Computed values

## CuSc8Al7F48(110) surface (P-1)
r2SCAN results
surface energy: 0.80 J/m2

## La27Ir17Si(01-1) surface (P1)
r2SCAN results
surface energy: 0.78 J/m2

## hcp hafnium(20-21) surface (P63/mmc)
r2SCAN results
surface energy: 2.07 J/m2

## CdSb2(110) surface (I4122)
r2SCAN+rVV10 results
surface energy: 0.47 J/m2

## ThFe2SiC(111) surface (Cmcm), spin-restricted
PBEsol results
surface energy: 2.31 J/m2

## ordered Zr0.2Ti0.8Be(100) surface (P4/mmm)
r2SCAN+rVV10 results
surface energy: 2.82 J/m2

## Zr4Pt2N(210) surface (Fd-3m)
r2SCAN results
surface energy: 2.20 J/m2

## AgCuCdSnSe4(001) surface (I-4)
r2SCAN+rVV10 results
surface energy: 0.52 J/m2

## Cu16Zn7BeGe8S32 (P-42m), (101) surface
r2SCAN results
surface energy: 0.57 J/m2

## Ag2BeSiS4 (Pc), (110) surface
r2SCAN results
surface energy: 0.33 J/m2

## Cd3ZnSe4 (P-43m), (100) surface
r2SCAN+rVV10 results
surface energy: 0.61 J/m2

## SrAl4(001) surface (I4/mmm)
r2SCAN+rVV10 results
surface energy: 1.21 J/m2

## Ga3Ir(NO2)4(NO3)16(11-1) surface (P1)
r2SCAN results
remark: perhaps lowered by a distortion
surface energy: 0.08 J/m2

## BaMg15Cd8Te8Se16(-131) surface (P1)
r2SCAN results
surface energy: 0.36 J/m2

## Au3Sn(111) surface (I4/mmm)
r2SCAN results
surface energy: 0.48 J/m2

## K2Hg3Ge2Se8(101) surface (Aea2)
r2SCAN+rVV10 results
surface energy: 0.39 J/m2

## Ta2V3Si(10-13) surface (P63/mmc)
PBEsol results
surface energy: 2.96 J/m2

## ScPtSi(210) surface (Pnma)
r2SCAN results
surface energy: 1.67 J/m2

## K4Zn3F10(001) surface (I4/mmm)
r2SCAN+rVV10 results
surface energy: 0.31 J/m2

## Ti3Nb13(013) surface (Amm2)
r2SCAN results
surface energy: 2.27 J/m2

## strontium hexaboride (SrB6) (Pm-3m), (111) surface
r2SCAN results
surface energy: 2.09 J/m2

## magnesium indium sulfide (MgIn2S4) (R-3m), (0001) surface
r2SCAN+rVV10 results
surface energy: 0.13 J/m2

## chalcopyrite copper indium sulfide(110) surface (I-42d)
r2SCAN+rVV10 results
surface energy: 0.66 J/m2

## ZrCu4Ag(100) surface (F-43m)
r2SCAN results
surface energy: 1.76 J/m2